Relaxed structures from a DFT study of interstitial Pd in MgZn3Se4 (P-43m)

They can include metastable forms and reference structures, such as a clean host or a free molecule. Learned potentials proposed many of the starting structures, and made any amorphous part.

A periodic cell (Mg6PdSe24Zn18, charge +4), relaxed in HSE06:
49
Lattice="-5.7376 -5.7376 5.7376 -5.7376 5.7376 5.7376 -5.7376 0 -11.4751" pbc="T T T"
Se -7.187 1.471 -7.184
Zn -8.847 -2.671 -5.94
Zn -8.669 2.881 -5.827
Mg -5.752 0.011 -5.708
Se -9.844 -4.304 -4.289
Se -7.193 -1.663 -4.279
Se -12.894 -1.452 -4.254
Se -9.982 1.481 -4.277
Se -12.912 4.248 -4.193
Zn -11.503 -2.874 -2.861
Zn -8.616 0.022 -2.882
Zn -2.805 0.061 -2.857
Zn -11.457 2.841 -2.863
Zn -5.502 -2.671 -2.654
Se -9.873 -1.595 -1.605
Se -7.214 1.488 -1.528
Se -10.113 4.181 -1.357
Se -4.149 -1.328 -1.334
Se -13.002 1.446 -1.269
Mg -11.282 -0.196 -0.227
Zn -8.614 -2.891 0.011
Mg -5.753 0.077 0.029
Zn -8.59 2.857 -0.024
Se -7.232 -1.469 1.401
Pd -12.903 1.426 1.428
Se -7.265 4.263 1.445
Se -10.008 -4.274 1.461
Se -12.931 -1.258 1.457
Se -10.221 1.445 1.48
Se -4.256 1.506 1.466
Zn -5.783 -2.872 2.833
Zn -2.865 0.051 2.833
Zn -5.775 2.842 2.82
Zn -11.378 -2.854 2.921
Zn -8.605 -0.119 2.916
Zn -14.506 -0.191 3.062
Se -12.873 1.439 4.119
Se -4.404 -1.323 4.16
Se -7.294 1.492 4.195
Se -4.329 4.229 4.242
Se -7.143 -4.249 4.307
Se -9.977 -1.501 4.315
Mg -5.813 0.095 5.721
Mg -5.745 5.656 5.715
Zn -8.562 -2.889 5.764
Mg -11.408 -0.073 5.78
Zn -8.56 2.857 5.783
Se -9.989 1.482 7.232
Zn -8.696 -0.12 8.577

A periodic cell (Mg6PdSe24Zn18, charge -2), relaxed in HSE06:
49
Lattice="-5.7376 -5.7376 5.7376 -5.7376 5.7376 5.7376 -5.7376 0 -11.4751" pbc="T T T"
Zn -8.579 -0.023 -8.576
Se -9.987 -1.489 -7.172
Se -7.285 1.498 -7.129
Mg -5.75 -0.011 -5.78
Zn -8.612 -3.076 -5.726
Mg -11.451 -0.007 -5.709
Zn -8.596 3.118 -5.734
Se -7.215 -1.487 -4.31
Se -4.18 1.352 -4.29
Se -9.93 1.498 -4.346
Se -10.245 -4.003 -4.079
Zn -11.317 3.045 -3.05
Zn -2.774 -0.053 -2.857
Zn -8.624 -0.022 -2.904
Zn -11.653 -2.653 -2.677
Zn -5.552 2.655 -2.712
Zn -14.415 0.073 -2.648
Se -12.739 1.689 -1.651
Se -9.929 4.398 -1.554
Se -7.202 -4.264 -1.502
Se -4.241 -1.499 -1.493
Se -10.03 -1.343 -1.354
Se -7.208 1.361 -1.411
Zn -8.685 2.861 -0.108
Zn -8.626 -2.878 -0.039
Mg -5.734 -0.11 0.002
Pd -14.347 -0.01 -0.015
Mg -11.69 0.042 0.045
Mg -17.001 0.052 -0.008
Se -1.445 -1.364 1.36
Se -4.255 1.367 1.411
Se -10.04 1.457 1.429
Se -7.246 4.22 1.354
Se -7.234 -1.501 1.487
Se -12.673 -1.685 1.674
Zn -14.285 0.067 2.583
Zn -5.893 2.682 2.705
Zn -11.482 2.87 2.834
Zn -5.734 -2.863 2.903
Zn -8.689 -0.045 2.851
Se -4.514 4.093 4.071
Se -7.166 -4.288 4.308
Se -7.27 1.37 4.274
Se -9.959 -1.515 4.374
Mg -11.48 0.015 5.726
Zn -8.524 -2.878 5.83
Zn -8.583 2.861 5.759
Se -10.027 1.487 7.217
Se -7.289 -1.325 7.268

A periodic cell (Mg6PdSe24Zn18, charge -1, net moment 1 μB), relaxed in HSE06:
49
Lattice="-5.7376 -5.7376 5.7376 -5.7376 5.7376 5.7376 -5.7376 0 -11.4751" pbc="T T T"
Zn -8.596 -0.016 -8.588
Se -10.002 -1.478 -7.184
Se -7.256 1.484 -7.159
Mg -5.747 -0.005 -5.765
Zn -8.611 -2.975 -5.736
Mg -11.459 -0.003 -5.719
Zn -8.601 3.022 -5.74
Se -7.207 -1.479 -4.301
Se -9.957 1.488 -4.321
Se -10.158 -4.106 -4.149
Zn -11.36 2.997 -3.002
Zn -8.611 -0.015 -2.898
Zn -2.815 -0.035 -2.862
Zn -11.599 -2.723 -2.731
Zn -14.389 0.044 -2.737
Zn -5.6 2.716 -2.749
Se -12.809 1.612 -1.588
Se -7.196 -4.263 -1.49
Se -4.253 -1.489 -1.485
Se -9.961 4.352 -1.521
Se -10.014 -1.392 -1.402
Se -7.206 1.395 -1.431
Zn -8.651 2.864 -0.07
Zn -8.613 -2.876 -0.024
Mg -5.736 -0.074 -0.001
Mg -17.105 0.034 -0.014
Pd -14.348 -0.01 0.011
Mg -11.586 0.027 0.023
Se -9.952 -4.343 1.449
Se -1.457 -1.403 1.4
Se -4.262 1.4 1.427
Se -10.021 1.465 1.441
Se -7.232 4.245 1.393
Se -7.221 -1.489 1.478
Se -12.758 -1.607 1.604
Zn -14.298 0.04 2.709
Zn -5.858 2.729 2.744
Zn -11.476 2.869 2.843
Zn -5.738 -2.867 2.889
Zn -8.653 -0.03 2.854
Se -4.439 4.153 4.133
Se -7.188 -4.276 4.29
Se -9.974 -1.49 4.337
Se -7.247 1.403 4.277
Mg -11.476 0.014 5.731
Zn -8.597 2.863 5.749
Zn -8.557 -2.873 5.796
Se -7.252 -1.378 7.246
Se -10.02 1.479 7.215

A periodic cell (Mg6PdSe24Zn18, charge +3, net moment 1 μB), relaxed in HSE06:
49
Lattice="-5.7376 -5.7376 5.7376 -5.7376 5.7376 5.7376 -5.7376 0 -11.4751" pbc="T T T"
Se -7.231 1.47 -7.135
Zn -8.9 -2.754 -5.853
Zn -8.669 2.914 -5.765
Mg -5.767 -0.017 -5.711
Se -10.053 -4.297 -4.266
Se -7.194 -1.674 -4.278
Se -12.947 -1.431 -4.236
Se -9.987 1.484 -4.235
Se -12.944 4.227 -4.173
Zn -11.576 -2.882 -2.853
Zn -8.592 -0.007 -2.882
Zn -2.815 0.053 -2.898
Zn -11.476 2.84 -2.811
Se -9.912 -1.589 -1.605
Se -7.169 1.482 -1.553
Se -4.141 -1.364 -1.376
Se -10.075 4.188 -1.354
Se -12.994 1.445 -1.236
Mg -11.234 -0.141 -0.158
Zn -8.594 -2.887 -0.034
Mg -5.731 0.051 -0.004
Zn -8.515 2.858 -0.026
Se -10.009 -4.268 1.418
Se -7.199 -1.482 1.384
Pd -12.907 1.428 1.43
Se -10.011 1.444 1.445
Se -7.196 4.295 1.429
Se -12.929 -1.25 1.458
Se -4.26 1.484 1.461
Zn -5.782 -2.884 2.835
Zn -5.752 2.854 2.832
Zn -11.38 -2.827 2.874
Zn -8.554 -0.074 2.876
Zn -2.882 0.034 2.868
Zn -14.576 -0.121 2.98
Zn -11.184 2.992 2.986
Se -12.88 1.449 4.074
Se -4.407 -1.357 4.203
Se -7.231 1.481 4.23
Se -7.184 -4.258 4.289
Se -9.961 -1.471 4.272
Se -4.341 4.255 4.284
Mg -11.409 -0.032 5.714
Mg -5.822 5.663 5.735
Zn -8.583 -2.874 5.757
Mg -5.795 0.077 5.768
Zn -8.561 2.835 5.78
Se -10.004 1.464 7.229
Zn -8.696 -0.076 8.632

A periodic cell (Mg6PdSe24Zn18, charge +2), relaxed in HSE06 with forces of up to 0.10 eV/Å left:
49
Lattice="-5.7376 -5.7376 5.7376 -5.7376 5.7376 5.7376 -5.7376 0 -11.4751" pbc="T T T"
Se -7.259 -1.523 -9.863
Zn -8.654 0.037 -8.553
Se -7.302 1.481 -7.061
Zn -8.994 -2.815 -5.733
Mg -5.793 -0.035 -5.701
Zn -8.702 2.963 -5.684
Mg -11.528 0.073 -5.642
Se -7.211 -1.684 -4.265
Se -10.291 -4.278 -4.227
Se -10.011 1.504 -4.171
Zn -8.588 -0.024 -2.865
Zn -2.831 0.059 -2.928
Zn -11.685 -2.858 -2.797
Zn -11.51 2.853 -2.734
Se -9.973 -1.554 -1.574
Se -7.122 1.489 -1.592
Se -4.151 -1.399 -1.432
Se -10.045 4.211 -1.342
Se -13.023 1.459 -1.181
Zn -8.586 -2.871 -0.079
Mg -11.202 -0.046 -0.07
Mg -0.193 -0.063 0.021
Mg -5.71 0.039 -0.036
Zn -8.421 2.883 -0.037
Se -10.013 -4.251 1.383
Se -7.165 -1.497 1.365
Pd -12.955 1.437 1.447
Se -9.791 1.448 1.407
Se -7.137 4.345 1.423
Se -12.95 -1.207 1.473
Se -4.277 1.483 1.475
Zn -5.784 -2.886 2.848
Zn -11.372 -2.788 2.834
Zn -14.678 -0.03 2.92
Zn -8.465 -0.041 2.86
Zn -11.116 2.893 2.871
Zn -5.747 2.88 2.856
Se -12.894 1.464 4.04
Se -9.94 -1.431 4.237
Se -7.24 -4.239 4.276
Se -4.427 -1.382 4.262
Se -7.183 1.491 4.283
Se -4.373 4.292 4.338
Mg -11.408 0.017 5.661
Zn -8.618 -2.844 5.765
Zn -8.582 2.842 5.786
Se -10.018 1.465 7.236
Se -7.282 -1.396 7.274
Zn -8.717 -0.023 8.701

A periodic cell (Mg6PdSe24Zn18, charge +4), relaxed in DD-RSH-CAM:
49
Lattice="-5.7376 -5.7376 5.7376 -5.7376 5.7376 5.7376 -5.7376 0 -11.4751" pbc="T T T"
Se -7.176 1.464 -7.171
Zn -8.862 -2.655 -5.954
Zn -8.668 2.884 -5.824
Mg -5.756 0.005 -5.702
Se -9.82 -4.32 -4.301
Se -7.184 -1.684 -4.289
Se -12.879 -1.44 -4.255
Se -9.987 1.47 -4.283
Se -12.896 4.259 -4.19
Zn -11.497 -2.887 -2.87
Zn -8.609 0.013 -2.891
Zn -2.798 0.072 -2.851
Zn -11.459 2.829 -2.859
Zn -5.488 -2.656 -2.641
Se -9.874 -1.6 -1.607
Se -7.21 1.478 -1.524
Se -4.145 -1.304 -1.316
Se -10.131 4.171 -1.336
Se -13 1.433 -1.239
Mg -11.276 -0.211 -0.237
Zn -8.61 -2.906 0.001
Mg -5.753 0.085 0.034
Zn -8.591 2.847 -0.016
Se -7.235 -1.459 1.383
Pd -12.903 1.421 1.428
Se -7.263 4.279 1.433
Se -10.018 -4.283 1.455
Se -12.924 -1.236 1.451
Se -10.254 1.43 1.474
Se -4.264 1.511 1.459
Zn -5.787 -2.864 2.824
Zn -2.863 0.062 2.83
Zn -5.781 2.85 2.819
Zn -11.382 -2.851 2.921
Zn -8.611 -0.119 2.915
Zn -14.52 -0.207 3.08
Se -12.859 1.423 4.099
Se -4.422 -1.299 4.153
Se -7.295 1.493 4.199
Se -7.125 -4.248 4.32
Se -9.983 -1.496 4.322
Se -4.337 4.234 4.25
Mg -5.819 0.103 5.716
Mg -5.74 5.655 5.716
Zn -8.556 -2.882 5.768
Mg -11.404 -0.072 5.777
Zn -8.556 2.865 5.789
Se -9.997 1.478 7.222
Zn -8.699 -0.119 8.579

A periodic cell (Mg6PdSe24Zn18, charge +3, net moment 1 μB), relaxed in DD-RSH-CAM:
49
Lattice="-5.7376 -5.7376 5.7376 -5.7376 5.7376 5.7376 -5.7376 0 -11.4751" pbc="T T T"
Se -7.224 1.462 -7.13
Zn -8.911 -2.738 -5.867
Zn -8.675 2.911 -5.768
Mg -5.768 -0.019 -5.711
Se -10.038 -4.314 -4.279
Se -7.186 -1.68 -4.286
Se -12.934 -1.419 -4.237
Se -9.996 1.475 -4.241
Se -12.932 4.234 -4.164
Zn -11.571 -2.892 -2.861
Zn -8.591 -0.008 -2.884
Zn -2.805 0.065 -2.889
Zn -11.475 2.833 -2.805
Se -9.919 -1.588 -1.606
Se -7.162 1.471 -1.55
Se -4.14 -1.348 -1.366
Se -10.083 4.183 -1.339
Se -12.997 1.428 -1.222
Mg -11.232 -0.153 -0.167
Zn -8.596 -2.896 -0.042
Mg -5.726 0.056 0.002
Zn -8.515 2.847 -0.02
Se -10.014 -4.278 1.417
Se -7.201 -1.478 1.366
Pd -12.903 1.422 1.43
Se -10.031 1.43 1.441
Se -7.2 4.305 1.42
Se -12.928 -1.241 1.451
Se -4.267 1.494 1.458
Zn -5.783 -2.874 2.827
Zn -5.76 2.862 2.831
Zn -11.377 -2.827 2.877
Zn -8.554 -0.075 2.876
Zn -2.884 0.045 2.864
Zn -14.585 -0.135 2.999
Zn -11.17 3.005 2.997
Se -12.865 1.432 4.07
Se -4.418 -1.341 4.2
Se -7.238 1.485 4.232
Se -7.168 -4.247 4.299
Se -9.958 -1.472 4.279
Se -4.353 4.257 4.292
Mg -11.4 -0.041 5.715
Mg -5.821 5.664 5.737
Zn -8.577 -2.866 5.764
Mg -5.801 0.085 5.76
Zn -8.558 2.847 5.786
Se -10.008 1.466 7.217
Zn -8.71 -0.08 8.628

A periodic cell (Mg6PdSe24Zn18, charge +2, net moment 2 μB), relaxed in DD-RSH-CAM:
49
Lattice="-5.7376 -5.7376 5.7376 -5.7376 5.7376 5.7376 -5.7376 0 -11.4751" pbc="T T T"
Se -7.2 -1.469 -9.968
Se -7.214 1.468 -7.183
Zn -8.8 -2.718 -5.899
Zn -8.658 2.889 -5.771
Mg -5.775 0.018 -5.717
Se -9.964 -4.304 -4.292
Se -7.212 -1.547 -4.287
Se -12.94 -1.447 -4.263
Se -10.027 1.468 -4.279
Zn -11.518 -2.889 -2.887
Zn -8.619 0.013 -2.895
Zn -2.844 0.048 -2.868
Zn -11.51 2.832 -2.861
Zn -5.585 -2.723 -2.712
Se -9.938 -1.563 -1.569
Se -7.232 1.472 -1.492
Se -4.213 -1.359 -1.365
Se -12.989 1.432 -1.36
Se -10.122 4.198 -1.372
Mg -11.351 -0.165 -0.166
Zn -8.616 -2.898 0.002
Mg -5.78 0.053 0.024
Zn -8.623 2.842 0.012
Se -7.248 -1.454 1.421
Pd -12.938 1.438 1.437
Se -7.253 4.277 1.446
Se -10.041 -4.275 1.459
Se -12.952 -1.37 1.452
Se -10.147 1.432 1.462
Se -4.297 1.492 1.457
Zn -5.797 -2.873 2.832
Zn -2.882 0.046 2.837
Zn -5.786 2.858 2.847
Zn -11.463 -2.851 2.89
Zn -8.65 -0.051 2.89
Zn -14.501 -0.159 3.015
Se -4.397 -1.354 4.191
Se -12.92 1.433 4.206
Se -7.274 1.475 4.24
Se -7.184 -4.26 4.301
Se -10.027 -1.48 4.297
Se -4.334 4.253 4.268
Mg -5.815 0.06 5.737
Mg -5.762 5.696 5.726
Zn -8.606 -2.87 5.751
Mg -11.463 -0.038 5.754
Zn -8.598 2.858 5.778
Se -10.033 1.462 7.212
Zn -8.679 -0.053 8.611

A periodic cell (Mg6PdSe24Zn18, charge +1, net moment 1 μB), relaxed in DD-RSH-CAM:
49
Lattice="-5.7376 -5.7376 5.7376 -5.7376 5.7376 5.7376 -5.7376 0 -11.4751" pbc="T T T"
Se -7.233 -1.484 -9.926
Se -7.263 1.476 -7.122
Zn -8.852 -2.793 -5.769
Mg -5.776 0.006 -5.713
Mg -11.52 0.054 -5.676
Zn -8.661 2.922 -5.693
Se -10.184 -4.286 -4.254
Se -7.204 -1.533 -4.275
Se -10.029 1.484 -4.217
Zn -8.588 0.002 -2.875
Zn -2.845 0.049 -2.901
Zn -11.604 -2.861 -2.835
Zn -14.408 -0.002 -2.802
Zn -11.519 2.846 -2.79
Se -9.973 -1.528 -1.542
Se -7.155 1.477 -1.518
Se -4.199 -1.398 -1.417
Se -10.064 4.226 -1.367
Se -12.984 1.447 -1.322
Mg -11.299 -0.072 -0.072
Zn -8.584 -2.885 -0.04
Mg -5.73 0.033 -0.006
Mg -0.116 -0.037 0.009
Zn -8.505 2.87 -0.006
Se -10.018 -4.258 1.425
Se -7.186 -1.47 1.406
Pd -12.947 1.445 1.447
Se -9.903 1.447 1.44
Se -7.169 4.32 1.447
Se -12.942 -1.349 1.465
Se -4.288 1.486 1.469
Zn -11.437 -2.814 2.846
Zn -5.774 -2.873 2.851
Zn -14.556 -0.057 2.944
Zn -8.532 -0.024 2.877
Zn -2.898 0.038 2.891
Zn -11.26 2.93 2.913
Zn -5.748 2.884 2.871
Se -12.907 1.45 4.19
Se -7.22 -4.246 4.285
Se -9.986 -1.441 4.262
Se -4.387 -1.386 4.257
Se -7.199 1.487 4.289
Se -4.336 4.289 4.323
Mg -11.439 0.008 5.708
Zn -8.62 -2.845 5.755
Zn -8.595 2.857 5.782
Se -7.251 -1.413 7.239
Se -10.024 1.465 7.222

A periodic cell (Mg6PdSe24Zn18, charge -1, net moment 1 μB), relaxed in DD-RSH-CAM:
49
Lattice="-5.7376 -5.7376 5.7376 -5.7376 5.7376 5.7376 -5.7376 0 -11.4751" pbc="T T T"
Zn -8.594 -0.015 -8.587
Se -10.007 -1.473 -7.178
Se -7.251 1.478 -7.151
Mg -5.747 -0.005 -5.765
Zn -8.611 -2.971 -5.736
Mg -11.459 -0.002 -5.72
Zn -8.601 3.022 -5.739
Se -7.202 -1.473 -4.307
Se -9.962 1.481 -4.329
Se -10.164 -4.109 -4.153
Zn -11.359 3.001 -3.005
Zn -8.612 -0.013 -2.898
Zn -2.813 -0.035 -2.861
Zn -11.6 -2.72 -2.728
Zn -14.39 0.047 -2.739
Zn -5.598 2.712 -2.747
Se -12.802 1.61 -1.584
Se -7.191 -4.27 -1.483
Se -4.259 -1.485 -1.479
Se -9.966 4.362 -1.514
Se -10.021 -1.383 -1.393
Se -7.201 1.387 -1.425
Zn -8.653 2.863 -0.073
Zn -8.615 -2.877 -0.024
Mg -5.736 -0.076 -0.001
Mg -17.102 0.034 -0.014
Pd -14.348 -0.008 0.011
Mg -11.59 0.028 0.024
Se -9.956 -4.352 1.444
Se -1.452 -1.394 1.391
Se -4.267 1.391 1.42
Se -10.027 1.459 1.434
Se -7.228 4.249 1.384
Se -7.215 -1.486 1.472
Se -12.753 -1.604 1.602
Zn -14.298 0.043 2.711
Zn -5.859 2.726 2.742
Zn -11.477 2.868 2.842
Zn -5.737 -2.868 2.889
Zn -8.655 -0.029 2.852
Se -4.445 4.156 4.136
Se -7.182 -4.282 4.297
Se -9.979 -1.485 4.345
Se -7.244 1.395 4.282
Mg -11.476 0.013 5.731
Zn -8.595 2.862 5.749
Zn -8.555 -2.874 5.799
Se -7.247 -1.369 7.239
Se -10.026 1.472 7.208

A periodic cell (Mg6PdSe24Zn18, charge -2), relaxed in DD-RSH-CAM:
49
Lattice="-5.7376 -5.7376 5.7376 -5.7376 5.7376 5.7376 -5.7376 0 -11.4751" pbc="T T T"
Zn -8.576 -0.022 -8.573
Se -9.989 -1.486 -7.162
Se -7.283 1.493 -7.116
Mg -5.751 -0.01 -5.78
Zn -8.611 -3.077 -5.725
Mg -11.45 -0.008 -5.71
Zn -8.598 3.124 -5.732
Se -9.932 1.492 -4.358
Se -7.213 -1.483 -4.319
Se -4.182 1.342 -4.296
Se -10.255 -4 -4.077
Zn -11.31 3.055 -3.058
Zn -2.77 -0.054 -2.854
Zn -8.626 -0.021 -2.906
Zn -11.66 -2.644 -2.667
Zn -5.545 2.646 -2.704
Zn -14.415 0.077 -2.646
Se -12.729 1.693 -1.654
Se -7.199 -4.273 -1.497
Se -4.247 -1.498 -1.488
Se -9.931 4.413 -1.548
Se -7.204 1.351 -1.404
Se -10.037 -1.331 -1.343
Zn -8.689 2.86 -0.112
Zn -8.629 -2.879 -0.041
Mg -5.734 -0.114 0.002
Pd -14.347 -0.007 -0.016
Mg -11.7 0.043 0.045
Mg -16.991 0.052 -0.008
Se -1.438 -1.352 1.35
Se -7.243 4.225 1.344
Se -4.259 1.357 1.404
Se -10.048 1.451 1.42
Se -7.228 -1.501 1.481
Se -12.664 -1.686 1.676
Zn -14.285 0.07 2.579
Zn -5.899 2.673 2.698
Zn -8.692 -0.046 2.848
Zn -11.485 2.868 2.832
Zn -5.732 -2.865 2.906
Se -4.522 4.092 4.069
Se -7.158 -4.295 4.317
Se -7.268 1.36 4.28
Se -9.962 -1.51 4.384
Mg -11.48 0.015 5.726
Zn -8.52 -2.879 5.834
Zn -8.58 2.86 5.76
Se -10.031 1.479 7.211
Se -7.286 -1.311 7.263

A periodic cell (Mg6PdSe24Zn18, charge +2), relaxed in DD-RSH-CAM:
49
Lattice="-5.7376 -5.7376 5.7376 -5.7376 5.7376 5.7376 -5.7376 0 -11.4751" pbc="T T T"
Se -7.252 -1.52 -9.854
Se -7.301 1.471 -7.05
Zn -9.005 -2.815 -5.74
Mg -5.796 -0.041 -5.698
Zn -8.706 2.963 -5.68
Mg -11.532 0.08 -5.649
Se -7.206 -1.694 -4.272
Se -10.304 -4.292 -4.237
Se -10.021 1.493 -4.174
Zn -8.585 -0.029 -2.867
Zn -2.83 0.068 -2.924
Zn -11.689 -2.864 -2.797
Zn -11.511 2.845 -2.726
Se -9.987 -1.549 -1.575
Se -7.108 1.477 -1.592
Se -4.153 -1.388 -1.422
Se -10.048 4.212 -1.331
Se -13.021 1.444 -1.171
Zn -8.586 -2.881 -0.093
Mg -11.194 -0.048 -0.071
Mg -0.206 -0.067 0.021
Mg -5.706 0.041 -0.032
Zn -8.414 2.876 -0.042
Se -7.162 -1.5 1.345
Se -10.017 -4.259 1.376
Pd -12.945 1.433 1.445
Se -9.785 1.441 1.409
Se -7.138 4.354 1.415
Se -12.947 -1.195 1.468
Se -4.282 1.487 1.469
Zn -5.783 -2.879 2.844
Zn -11.371 -2.782 2.829
Zn -14.687 -0.031 2.93
Zn -8.454 -0.048 2.862
Zn -2.921 0.042 2.92
Zn -11.102 2.904 2.879
Zn -5.749 2.888 2.853
Se -12.88 1.45 4.037
Se -9.938 -1.429 4.241
Se -7.233 -4.231 4.282
Se -4.433 -1.371 4.265
Se -7.185 1.497 4.286
Se -4.385 4.296 4.347
Mg -11.402 0.012 5.661
Zn -8.614 -2.836 5.771
Zn -8.58 2.85 5.792
Se -10.024 1.467 7.224
Se -7.271 -1.381 7.272
Zn -8.726 -0.021 8.702

A periodic cell (Mg6PdSe24Zn18), relaxed in HSE06:
49
Lattice="-5.7376 -5.7376 5.7376 -5.7376 5.7376 5.7376 -5.7376 0 -11.4751" pbc="T T T"
Zn -8.607 -0.013 -8.602
Se -7.232 1.467 -7.182
Zn -8.624 -2.906 -5.74
Mg -11.466 -0.008 -5.737
Mg -5.745 -0.011 -5.746
Zn -8.602 2.904 -5.73
Se -7.213 -1.484 -4.286
Se -9.987 1.469 -4.292
Se -10.105 -4.187 -4.188
Zn -11.413 2.945 -2.958
Zn -8.607 -0.011 -2.887
Zn -2.854 -0.023 -2.865
Zn -11.567 -2.77 -2.766
Zn -14.364 0.016 -2.842
Zn -5.644 2.761 -2.777
Se -7.2 -4.278 -1.487
Se -4.263 -1.484 -1.483
Se -12.862 1.531 -1.541
Se -9.991 4.288 -1.488
Se -9.999 -1.441 -1.436
Se -7.213 1.427 -1.448
Zn -8.599 -2.883 -0.012
Mg -17.19 0.016 -0.007
Pd -14.346 0.012 0.032
Mg -11.497 0.001 0.018
Mg -5.737 -0.047 -0.002
Zn -8.621 2.863 -0.02
Se -1.476 -1.444 1.43
Se -4.258 1.43 1.44
Se -7.215 4.257 1.439
Se -9.988 -4.305 1.453
Se -12.849 -1.553 1.547
Se -7.221 -1.482 1.469
Se -10.008 1.46 1.459
Zn -14.338 0.006 2.826
Zn -5.81 2.777 2.786
Zn -5.75 -2.874 2.873
Zn -8.617 -0.012 2.86
Zn -11.481 2.858 2.851
Se -4.353 4.199 4.195
Se -7.206 -4.28 4.274
Se -9.991 -1.471 4.296
Se -4.275 -1.484 4.271
Se -7.22 1.437 4.274
Mg -11.477 0.002 5.738
Zn -8.617 2.859 5.734
Zn -8.587 -2.878 5.75
Se -7.228 -1.438 7.215
Se -10.021 1.472 7.216

A periodic cell (Mg6PdSe24Zn18), relaxed in DD-RSH-CAM:
49
Lattice="-5.7376 -5.7376 5.7376 -5.7376 5.7376 5.7376 -5.7376 0 -11.4751" pbc="T T T"
Zn -8.605 -0.011 -8.603
Se -7.223 1.459 -7.177
Zn -8.623 -2.899 -5.74
Mg -11.467 -0.008 -5.739
Mg -5.744 -0.011 -5.745
Zn -8.602 2.897 -5.73
Se -7.206 -1.475 -4.291
Se -9.997 1.46 -4.297
Se -10.108 -4.194 -4.195
Zn -11.416 2.943 -2.956
Zn -8.607 -0.009 -2.885
Zn -2.853 -0.023 -2.866
Zn -11.56 -2.775 -2.771
Zn -14.362 0.017 -2.848
Zn -5.648 2.767 -2.781
Se -7.193 -4.283 -1.478
Se -4.271 -1.475 -1.474
Se -12.859 1.525 -1.533
Se -10 4.295 -1.479
Se -10.007 -1.434 -1.428
Se -7.205 1.421 -1.442
Zn -8.601 -2.884 -0.01
Mg -17.188 0.014 -0.007
Pd -14.346 0.01 0.029
Mg -11.499 0.001 0.018
Mg -5.738 -0.045 -0.002
Zn -8.622 2.861 -0.021
Se -9.996 -4.312 1.448
Se -1.469 -1.437 1.422
Se -4.266 1.423 1.433
Se -7.207 4.263 1.43
Se -12.846 -1.546 1.541
Se -7.213 -1.475 1.462
Se -10.016 1.452 1.453
Zn -14.338 0.007 2.834
Zn -5.808 2.779 2.787
Zn -5.75 -2.874 2.873
Zn -8.618 -0.013 2.86
Zn -11.479 2.859 2.852
Se -4.356 4.205 4.201
Se -7.198 -4.288 4.282
Se -9.999 -1.465 4.304
Se -4.281 -1.475 4.276
Se -7.213 1.43 4.279
Mg -11.477 0.002 5.738
Zn -8.615 2.859 5.732
Zn -8.586 -2.879 5.75
Se -7.219 -1.433 7.206
Se -10.027 1.466 7.207

A periodic cell (Mg6PdSe24Zn18, charge +1, net moment 1 μB), relaxed in r2SCAN:
49
Lattice="-5.7376 -5.7376 5.7376 -5.7376 5.7376 5.7376 -5.7376 0 -11.4751" pbc="T T T"
Se -10.039 -1.483 -7.157
Se -7.167 1.408 -7.247
Se -10.018 4.272 -7.083
Mg -5.716 -0.041 -5.763
Zn -8.403 2.805 -5.76
Zn -8.618 -2.888 -5.726
Mg -11.499 0.012 -5.707
Se -10.002 -4.365 -4.271
Se -7.206 -1.483 -4.284
Se -9.994 1.504 -4.26
Pd -9.99 4.287 -4.286
Se -12.94 -1.472 -4.22
Zn -11.463 -2.895 -2.874
Zn -8.563 0.003 -2.863
Zn -2.873 -0.015 -2.88
Zn -14.35 -0.017 -2.825
Zn -11.642 2.825 -2.84
Se -9.969 -1.496 -1.518
Se -4.275 -1.456 -1.465
Se -7.164 1.466 -1.487
Se -9.965 4.254 -1.529
Se -7.126 -4.226 -1.437
Se -12.96 1.425 -1.416
Zn -8.597 -2.874 0.009
Mg -11.362 0.01 -0.033
Mg -5.723 0.01 0.024
Mg -0.187 0.06 -0.046
Zn -8.544 2.837 -0.013
Se -9.986 -4.303 1.436
Se -12.76 -1.475 1.458
Se -7.203 -1.469 1.467
Se -1.591 -1.462 1.478
Se -9.964 1.489 1.455
Se -4.289 1.512 1.517
Se -7.194 4.261 1.485
Zn -11.434 2.891 2.84
Zn -11.377 -2.91 2.892
Zn -5.747 -2.865 2.879
Zn -14.123 0.037 2.913
Zn -8.598 -0.006 2.869
Zn -2.957 -0.002 2.899
Zn -5.769 2.857 2.936
Se -7.284 -4.212 4.243
Se -9.992 -1.459 4.289
Se -7.232 1.463 4.302
Zn -8.679 2.834 5.736
Zn -8.624 -2.837 5.778
Mg -11.453 -0.015 5.77
Se -10.017 1.446 7.263
